Computed values

We ran r2SCAN meta-GGA on YRu2P2 (space group P4/nmm) and found that its density ρ is 7.416 g/cm³, its average distance from each atom to its closest neighbor is 2.484 Å, its a-axis length is 4.138 Å, its lattice parameter c is 9.233 Å and its average distance from the Ru site to its first coordination shell is 2.359 Å.

We ran HSE06 hybrid DFT on Hg2Zn3MgTe6 (space group C2) ((001)-plane biaxial strain: +1.6%) and found that its average volume per atom is 32 Å³ per atom.

When Pd4TiSc3 (space group I4/mmm) ((001)-plane biaxial strain: +2%) is calculated with PET-MAD-S 1.6 (machine-learned potential), the average volume per atom is 18 Å³ per atom.

When Pb3Se4 (space group C2/m) is calculated with r2SCAN meta-GGA, the density ρ is 7.308 g/cm³, the average distance from each atom to its closest neighbor is 2.907 Å, the a-axis length is 15.52 Å, the b-axis lattice constant is 4.190 Å, the lattice parameter c is 7.240 Å and the β (conventional cell) is 115.2 deg.

When AlPO2Se2 (space group P1) is calculated with r2SCAN+D3(BJ), the conduction-band effective mass is 0.88 m₀.

When ordered Mg0.25Hg0.5Zn0.25Te (space group R3m) is calculated with r2SCAN meta-GGA, the density ρ is 7.763 g/cm³, the average distance from each atom to its closest neighbor is 2.955 Å, the a-axis length is 4.215 Å, the lattice parameter c is 41.76 Å and the mean distance between the magnesium site and the 6 closest atoms is 2.969 Å.

When Ni2Pt3Fe2 (space group Cm) is calculated with DFT (PBEsol), the shortest Fe–X distance (X in the first shell) is 2.453 Å and the distance from Fe to its farthest first-shell neighbor is 2.751 Å.

When Sn2Cu3Pd4 (space group C2/m) ((100)-plane biaxial strain: -2%) is calculated with r2SCAN meta-GGA, the DOS within ~0.2 eV of EF is 0.277 states/eV per atom, the ΔE vs. the undeformed cell is 9.032 meV/atom and the ⟨σ∥⟩ (tension positive) is -4.750 GPa.

We ran r2SCAN meta-GGA on CoCu2Ca2O2S2 (space group I4/mmm) and found that its net magnetic moment μ is 0.2 Bohr magnetons per atom.

When C4H12Br4FeP (space group F-43m) (+2% biaxial strain in the (001) plane) is calculated with DSH, the calculated energy band gap is 6.0 eV.

We ran PET-OMat-S (machine-learned potential) on Sn2Ge2SeSTe2 (space group Pm) and found that its average volume per atom is 28 Å³ per atom.

When Fe6InSb (space group P4/mmm) (+1.2% biaxial strain in the (001) plane) is calculated with DFT (PBEsol), the ΔE vs. the undeformed cell is 1.602 meV/atom and the ⟨σ∥⟩ (tension positive) is 1.584 GPa.